Computed values

the Ga(NH2)F2(011) surface (P212121) (against: InP) was studied in band alignment (HSE06, as a correction to r2SCAN+rVV10) (remark: about 0.4 eV more on a face of like energy), where its ΔE_c relative to InP (HSE06, most stable surface) equals -0.01 eV and its barrier height min(Φ_e, Φ_h) from InP at the HSE06 level equals -0.01 eV.

The (201) surface of Ga(OH)2F (C2) (against: InP) was studied in band alignment (HSE06, as a correction to r2SCAN+rVV10) (remark: a learned potential puts a cut that couldn't be used 0.16 J/m² lower), where its ΔE_c relative to InP (HSE06, most stable surface) equals 0.68 eV, its HSE06 valence band offset (hole barrier) from InP at the most stable surface equals 3.79 eV and its barrier height min(Φ_e, Φ_h) from InP at the HSE06 level equals 0.68 eV.